DFT results

Compound & Case & Theory & Remark & Result \\
\hline
atomic N adsorbed on Si(111), with one CH3 on each top Si atom & coverage of 0.87 nm⁻² & rev-vdW-DF2//r2SCAN+rVV10 & not checked against measurements; a bond of the surface opens & adsorption energy (negative if bound) -4.10 eV; binding energy relative to ½ N2 (negative = more stable than ½ N2) 1.05 eV \\
amorphous SiO2 bearing 4.1 OH per nm², with adsorbed GeH4 & not dissociated, surface concentration 0.69E14 cm-2 & HSE06-D3//r2SCAN+rVV10 & the same calculation in r2SCAN+rVV10 missed its lab check; one small patch, and a learned potential made the glass; the surface is metastable, as it has a lower form & adsorption energy (negative if bound) -0.42 eV \\
acetic acid adsorbed on amorphous Si3N4 with 4.3 NH2 and 4.3 NH per nm² & coverage 0.86 per nm², intact & RPBE-D3//r2SCAN+rVV10 & not checked against measurements; one small patch, and a learned potential made the glass; the surface is metastable, as it has a lower form & adsorption energy (negative if bound) -0.94 eV \\
HfCl4 adsorbed on graphite(0001) & coverage 0.77 per nm², intact & r2SCAN+rVV10 & not checked against measurements & adsorption energy (negative if bound) -0.48 eV \\
amorphous HfO2 bearing 6.7 OH per nm², with adsorbed MoOCl4 & not dissociated, surface concentration 0.84E14 cm-2 & RPA+rSE@PBEsol//r2SCAN+rVV10 & not checked against measurements; one small patch, and a learned potential made the glass; at best metastable, as a reacted form is lower in r2SCAN+rVV10; a bond of the surface opens & adsorption energy (negative if bound) -2.21 eV \\
CHF3/(2×1)-O/Mo(110) with half a monolayer of threefold-site O & not dissociated, surface concentration 0.89E14 cm-2 & vdW-DF2 & not checked against measurements & adsorption energy (negative if bound) -0.29 eV \\
SiH3(NEt2) adsorbed on Ru(0001), with a full layer of H in fcc hollows & not dissociated, surface concentration 0.99E14 cm-2 & rev-vdW-DF2 & not checked against measurements & adsorption energy (negative if bound) -0.49 eV \\
atomic H adsorbed on hydroxylated α-Al2O3(0001), with 15.3 bridging OH per nm² & coverage of 0.73 nm⁻² & RPBE-D3//r2SCAN+rVV10 & not checked against measurements & adsorption energy (negative if bound) -0.12 eV; binding energy relative to ½ H2 (negative = more stable than ½ H2) 2.17 eV \\
H2 on Si-precovered (8.8 nm⁻²), Si-terminated C54-TiSi2(111) & slab cell with a surface area of 1.36 nm² & optB88-vdW//rev-vdW-DF2 & the same calculation in rev-vdW-DF2 missed its lab check on clean surfaces & adsorption energy E_ads (negative = bound) -0.07 eV; change in adsorbate binding energy from the clean surface (positive = weakened, negative = strengthened) -0.01 eV \\
amorphous InGaZnO4 bearing 6.9 OH per nm², with adsorbed HfCl4 & not dissociated, surface concentration 0.86E14 cm-2 & RPA@PBEsol//r2SCAN+rVV10 & not checked against measurements; one small patch, and a learned potential made the glass; the surface is metastable, as it has a lower form; a bond of the surface opens & adsorption energy (negative if bound) -2.63 eV \\
TiN(111) with 1 ML NH on the next N sites and adsorbed CH2 & not dissociated, surface concentration 1.08E14 cm-2 & vdW-DF2 & not checked against measurements; an idealized termination; at best metastable, as a reacted form is lower in r2SCAN+rVV10 & adsorption energy (negative if bound) -2.09 eV \\